{"compound": "amorphous As2Se3", "system": "reaction As-As + HF → As-F + H-As of one molecule with one As-As bond, at one 2.57 Å bond picked for a low transition state, with the attacked As bonded to 2 Se and 1 As, and the leaving As to 2 Se and 1 As at angles of 93° and 104° to the bond, with the molecule beside it, before it reacts", "method": "r²SCAN+rVV10", "remark": "a learned potential made the glass", "Bader charge of the attacked As [e]": 0.38, "Bader charge of the leaving As [e]": 0.35, "Bader charge of the molecule's F [e]": -0.81, "Bader charge of the transferred H [e]": 0.72}